DFT results

| crystal | case | method | remark | direct nonradiative multiphonon electron capture cross section at room temperature, initial charge state 0 [cm²] |
|---|---|---|---|---|
| silicon | oxygen in an interstitial position paired with a substitutional nitrogen dopant, net spin 1 μB at charge 0 and 0 μB at charge -1 | DD-r2SCAN + one-dimensional multiphonon theory with HSE06 coupling | such values missed their lab check badly, and real capture can be far faster | 3.8e-14 |